Calculated properties

[r2SCAN] TiNb3S6Se2 [R-3m]: reflectance at 589 nm = 29.33 %, refractive index at 589 nm = 2.240, extinction coefficient at 589 nm = 1.477, refractive index at 193 nm = 1.763, extinction coefficient at 193 nm = 1.932
[MACE-MPA-0 (machine-learned potential)] Mo2Sr2CP2 [C2/m]: bulk modulus = 79 GPa
[LAK] Pt2Mg [Fd-3m]: density of states within about 0.2 eV of the Fermi level = 0.631 states/eV per atom
[PBEsol] beta-Al2TiO5 [Cmcm], -1.2% biaxial strain in the (001) plane: theoretical smallest direct gap = 3.309 eV
[PBEsol] CuCo2Hf4 [R-3m]: density of states within about 0.2 eV of the Fermi level = 1.029 states/eV per atom
[LDA] NiMn2Ge [P4/mmm]: net magnetic moment = 0.90 μB/atom
[PBEsol] CoRuTi2Sb2 [R3m]: theoretical band gap = 0.00 eV
[PBEsol] Co4Cr3Si [I4/mmm]: formation energy = -0.07 eV/atom
[PBEsol] NiFe2Mn [P4/mmm] (remark: doubtful): lattice constant a = 2.443 Å, lattice constant c = 7.038 Å, density = 8.910 g/cm³, mean distance to the nearest neighbour = 2.443 Å, shortest distance from Fe to its first shell of neighbours = 2.443 Å, longest distance from Fe to its first shell of neighbours = 2.482 Å
[PET-OMat-S (machine-learned potential)] Cu2YBaGe2 [P-3m1]: bulk modulus = 62 GPa
[HSE06] Ga2CaSb [P4/mmm]: volume = 23.3 Å³/atom
[HSE06] AuHf5 [C2/m] (remark: doubtful: it includes the strain energy of another functional's geometry): formation energy = -0.09 eV/atom